Computed values

We ran r²SCAN+rVV10 on a sheet of Zr$_{2}$SSe$_{3}$ (Pmn2$_{1}$, orthorhombic) (1-layer) and found that its E$_{vac}$ − E$_{CBM}$ is 5.20 eV.
When neutral indium on the nickel site (In$_\text{Ni}$) (site 2 of 2) in Ni$_{6}$InSb (P$\bar{6}$m2, hexagonal) (24-atom cell, chemical potentials of the pure elements) is calculated with DFT (PBEsol), the formation energy E$_{f}$ is 1.25 eV.